Calculated properties

Calculations on gaseous Ir(MeCp)(C2H4) (name: (ethylene)(methylcyclopentadienyl)iridium) with binary-encounter-Bethe (BEB) theory on G0W0 levels//ωB97X-D3(BJ) (remark: not checked against measurements) yield a peak electron-impact total ionization cross section (TICS) of 29.7 Å² and an E(σ_max) for electron-impact ionization of 68 eV.

With r²SCAN, we obtain for Cu segregated to the coincidence interface between Mo(110) and N-terminated wurtzite AlN(000-1) (solute coverage 1 atom per 0.84 nm², 6:5 coincidence cell, 19.5° rotation, AlN strained 1.4% and -0.6%) (remark: this method missed its lab check; an idealized interface, with no sites tried inside the AlN; includes a transfer of charge that parted faces wouldn't have) a Rice-Wang change in work of separation per solute atom, solute on the AlN fracture surface (negative if embrittling) of -0.36 eV and a solute-induced change in the work of separation per unit area, with the solute left on the AlN fracture surface of -0.07 J/m2.

With r²SCAN, we obtain for Si-site Ir in zincblende SiGe (F-43m) (alloy with ordered site occupancy, spin-only moment 0 μ_B at charge state +1, 1 μ_B at charge state 0) (remark: such energies were too low in their lab check) a classical (Franck-Condon) emission energy for radiative electron capture at charge +1 of 0.36 eV, a vertical defect-to-conduction-band transition energy, initial charge 0 of 0.48 eV, a vertical emission energy for radiative hole capture at charge state 0 of 0.30 eV and a vertical absorption energy for exciting a valence band electron to the defect at charge +1 of 0.42 eV.

Calculations on substitutional Au neighboring substitutional Te in diamond cubic Si (charge +1, spin 1, about C3v symmetry, nucleus: Au with 3 Si at 2.40 Å and 1 Te at 2.74 Å, part of the defect and with the most spin) with PBEsol on HSE06 geometries (remark: transition-metal guests' couplings missed their lab check; the ground state is unsure; the orbital term is left out, and may be large) yield a ¹⁹⁷Au Fermi contact term a_iso of -19.4 MHz and a dipolar part T of the ¹⁹⁷Au hyperfine coupling (A∥ = a_iso + 2T) of -9.01 MHz.

Calculations on the reaction H2* → 2 H* on Si-terminated CoSi2(111) precovered with 10.8 H per nm² (1.12 nm² cell) with optB88-vdW//rev-vdW-DF2 (remark: not checked against measurements) yield a reaction energy at infinite separation of the adsorbed species of -0.55 eV.

With PBEsol on rescaled r²SCAN geometries, we obtain for a freestanding (0001) thin film (t = 1.76 nm) of NbSi2 (niobium silicide) (P6222) (8-layer slab) (remark: not checked against measurements) a formation energy per atom relative to the parent bulk crystal at 0 K of 0.259 eV per atom and an excess energy normalized by the nominal surface area at 0 K of 2.51 J/m2.

Calculations on a Ga atom (bonded to 4 O; 3.57 Å from the defect) at interstitial H (charge -1; as a hydroxyl; nearest metals Zn at 2.3 Å, Zn at 2.4 Å, Zn at 2.4 Å, Zn at 2.7 Å and Ga at 2.9 Å) in amorphous ternary oxide containing gallium and zinc in a mole ratio of 1 to 2 with LAK on r²SCAN geometries (remark: such values missed their lab check; a learned potential made the glass; it may ionize in a larger cell; metals trap two of the electrons, and in HSE06 such forms are almost never as stable as charge +1; includes a lasting rearrangement of the glass) yield a ⁷¹Ga QCC (C_Q) of 8.3 MHz.

With CCSD(T)//ωB97X-D3(BJ), we obtain for the gas-phase dissociative electron attachment e⁻ + PMe2(tBu) → PMe(tBu)⁻ + CH3 (remark: not checked against measurements) a thermochemical onset at 0 K of 2.26 eV.

With r²SCAN+rVV10, we obtain for H at an N vacancy near the interface of hexagonal BN with monolayer WSe2 (1.9 Å into the h-BN from interface 1) (remark: one site in one model; includes a wider rearrangement of the stack; its depth differs with its charge; not checked against measurements) a ΔE_pass vs. H2 molecules, Fermi level at the monolayer WSe2 midgap (exothermic < 0) of -0.77 eV.

Calculations on the aqueous cleavage of the Al-N bond of AlF2(H2O)-NHAl(OH)2(H2O) (a cluster model of AlN) by HF with H3O⁺ (3 further explicit waters, etchant at 1 mol/L, its parts already together, a path on which the metal first binds the new group) with ωB97M-V/SMD//B3LYP-D4 (remark: this method missed its lab check; the change with temperature is unreliable; the metal has fewer neighbors than in many solids, so may react far more easily than its film; the metal may hold too few waters; ωB97M-V's barriers on metals are below measured ones; forms with a further bridge, which can be much lower, were left out) yield a Δ‡G at 80 °C (greatest increase from the reactants or any preceding local minimum) of 47.0 kJ mol⁻¹ and a log10 of the per-bond transition state theory rate in s⁻¹ at 80 °C with 1 M preformed etchant complex of 5.9.

With r²SCAN, we obtain for an In atom (bonded to 4 O; to 5 O without the defect; 2.63 Å from the defect) at an O vacancy (charge 0; the missing O was bonded to 1 In and 3 Zn; nearest metals Zn at 1.3 Å, Zn at 1.5 Å, Zn at 2.1 Å, In at 2.6 Å and In at 3.4 Å) in amorphous ternary oxide containing indium and zinc in a mole ratio of 1 to 5 (remark: not checked against measurements; a learned potential made the glass; includes a lasting rearrangement of the glass; with the core hole its sign may differ) an In 1s binding energy shift in the initial-state approximation, relative to the In mean in the pristine film of 0.63 eV and an initial-state ΔBE(In 1s) vs. the same atom without the defect of 0.42 eV.

Calculations on Ti-site Ni in antiferrodistortive SrTiO3 (charge -1, spin 1/2, about C1 symmetry, nucleus: O with 1 Ni at 1.90 Å, 1 Ti at 1.99 Å and 4 Sr at 2.65 to 2.77 Å, 1.9 Å from the atom with the most spin) with PBEsol on HSE06 geometries (remark: some of the distortion may be the host's own) yield an isotropic part of the ¹⁷O hyperfine tensor of -11.7 MHz, an anisotropic part b of the ¹⁷O hyperfine interaction (A∥ = a_iso + 2b) of -1.19 MHz, a quadrupolar coupling constant χ of oxygen-17 of -6.05 MHz and a site spin magnetisation (Voronoi-cell integration) of 0.000 electrons.

With transition-state theory on rev-vdW-DF2 on r²SCAN+rVV10 geometries, we obtain for one Si atom on free-standing graphene with a four-atom hole (one C and its three neighbours) (remark: not checked against measurements; bonds of the sheet break open; only between two bound sites, not for getting free; leaving the opening costs more; rough, by a factor of ten or more; no tunnelling) a decadic logarithm of the rate coefficient in s⁻¹ for surmounting the through-sheet barrier from the landing site at 25 °C of -3.4 and a decadic logarithm of the rate coefficient in s⁻¹ for surmounting the through-sheet barrier from the landing site at 400 °C of 5.5.

Calculations on a C atom (bonded to H, 2 C and Hf; one of 8 alike) of intact adsorbed Hf(MeCp)2Me(OMe) on hydroxylated (-111) face of monoclinic-phase ZrO2 bearing 4.5 bridging OH groups per square nanometer (adsorbed at an areal density of 0.75/nm²) with r²SCAN on r²SCAN+rVV10 geometries yield a Q_Bader of C (ground state) of -0.21 e, a Bader charge on C in the core-hole state, including the charge of the hole of -1.28 e, an extra electrons in the adsorbate's Bader volumes with the core hole relative to the ground state (overestimate of charge transfer) of 0.12 and a peak-to-peak variation of the initial-state carbon 1s shift among like atoms of 0.43 eV.

With rev-vdW-DF2, we obtain for the reaction RuCl4* → RuCl3* + Cl* on Ru(0001) precovered with 7.9 CO per nm² (1.02 nm² cell) a TS Ru···Cl distance (bond cleavage) of 3.06 Å, an absolute value of the transition-state imaginary frequency, frozen slab of 102 1/cm, a net Bader charge on the adsorbate in the activated complex of -0.77 e and a ZPE correction to the forward barrier of -0.02 eV.

Calculations on the ionization equilibrium [Mg(C2HO4)(H2O)4]⁺ ⇌ H⁺ + [Mg(C2O4)(H2O)4] in aqueous media (ligand, in any protonation state: oxalate) with ωB97M-V/C-PCM//B3LYP-D4 with no outer waters and a literature proton hydration energy (remark: the same calculation in ωB97M-V/SMD missed its lab check) yield a pKa value at 25 °C of 0.4.